r²SCAN+D3(BJ) predicts that SrInAgSe3 [Cmcm] has a volume of 24 Å³ per atom.

r²SCAN+D3(BJ) predicts that InGa3Te3S [P3m1] (at 1 GPa) has an a-axis length of 3.999 Å, a lattice constant c of 16.43 Å, a crystallographic density Dx of 5.392 g/cm^3, a mean distance to the closest neighbouring atom of 2.554 Å, a shortest In nearest-neighbour distance of 2.549 Å and a first-shell In bond distance (max.) of 2.601 Å.

rev-vdW-DF2 gives Hf₆Al₃CN₂ [C2/m] (remark: doubtful: it includes the strain energy of another functional's geometry) a mixing enthalpy with respect to R3̄m Hf₂AlN and R3̄m Hf₂AlC of -20.36 meV atom⁻¹.

r²SCAN+D4 gives ordered Mg₀.₂Zn₀.₈S [I4̄] a mean clamped-ion dielectric constant of 5.042, a direction-averaged n(0) of 2.245 and a birefringence n∥ − n⊥ relative to the optic axis of -0.001.

DFT-r2SCAN gives Ir7Cu [Fm-3m] (on the lattice of Pt7Cu) a room-temperature resistivity of 21 uOhm cm.

Measurements on unstrained HfO2 (phase not stated) find an electronic permittivity of 4 (refractive index squared) and a refractive index of 1.95 (infrared). DFT-r2SCAN predicts that t-hafnium dioxide (-2.4% biaxial strain in the (100) plane) has a mean clamped-ion dielectric constant of 4.778 and a direction-averaged n(0) of 2.186.

DFT-HSE06 predicts that YMnFeAl₂C [Pmmm] has a magnetization M of 0.8 μB per atom.

DFT-r2SCAN gives Au2HPS4 [P1] (on the lattice of Ag2HPS4) (remark: without LO-TO splitting) a highest Γ-point phonon frequency of 2429 1/cm.

PBEsol+D3(BJ) predicts that ordered Mg₀.₅Cd₀.₅SnSb₂ [I4̄] has a volume of 33 Å³ per atom.

r²SCAN+SOC gives Cd4PbS5 [I4/mmm] a ΔEf of -0.7 eV atom⁻¹.

SOGGA predicts that Na₂YAgI₆ [R3] has a volume of 37 Å³ per atom.

TASK predicts that 2H-chromium disulfide (+3.6% shear strain between [11-20] and [0001]) has a calculated Eg of 0.8 eV.